Calculated properties

compound; space group; method; calculated band gap [eV]
AlIn5P2As4; R3; DD-RSH-CAM; 1.16